DFT-PBE run on Al2As3Ga in I-4m2, substitutional S on the As site (next to 2 Al and 2 Ga), with 6.67% sulfur finished: a = 4.059 angstrom, c-axis lattice parameter = 17.20 angstrom, average distance from the dopant site to its 4 nearest neighbors = 2.496 angstrom, relative change in volume per atom = 0.017 %
DFT-PBE run on GeN2Zn in P3m1 finished: a = 3.213 angstrom, c-axis lattice parameter = 5.358 angstrom
DFT-PBEsol run on Si4TiW in F222 finished: a = 4.645 angstrom, b lattice parameter = 8.190 angstrom, c-axis lattice parameter = 8.531 angstrom
DFT-PBE run on Rh2S3, (0001) film, about 8 Å thick finished: a = 6.006 angstrom, avg. NN distance rNN = 2.285 angstrom